Computed values

TASK gives one N atom replacing O in the vicinity of the bixbyite-type In2O3(001)/amorphous Al2O3 interface (located in bixbyite-type In2O3 at a distance of 0.1 Å from interface 1) (remark: one site in one model; includes a wider rearrangement of the stack; the same calculation in HSE06 missed its lab check) an ε(+3/+2) relative to the valence band maximum of bixbyite In2O3 of 0.93 eV, an ε(+3/0) relative to the valence band maximum of bixbyite In2O3 of 0.73 eV and an ε(+2/0) relative to the valence band maximum of bixbyite In2O3 of 0.64 eV.